When a single Rh adatom on monolayer h-BN (no reaction with the surface) is calculated with rev-vdW-DF2 (remark: the same calculation in r2SCAN+rVV10 missed its lab check), the atomic binding energy to the surface, referenced to the atom in vacuum (positive if bound) is 1.36 eV.
When a single Rh adatom on a free monolayer of MoS2, with one top S in 16 missing (no reaction with the surface) is calculated with rev-vdW-DF2 (remark: the same calculation in r2SCAN+rVV10 missed its lab check), the atomic binding energy to the surface, referenced to the atom in vacuum (positive if bound) is 4.98 eV.